Calculated properties

crystal & symmetry & case & theory & remark & ΔEf [eV] \\
\hline
ScZnAlO4 & R3m, No. 160 & neutral oxygen vacancy defect (Vac_O) (next to 3 Sc and 1 Zn), 28-atom supercell, -3% in-plane biaxial strain, (0001)-oriented in the ordered crystal's frame, pure-element reservoirs & WC & doubtful: it includes the strain energy of another functional's geometry & 5.93 \\